Mg4NiPdAl2 (P-6m2), superlattice with a 1 + 1 repeat by DFT-HSE06 -> formation energy -0.41 eV per atom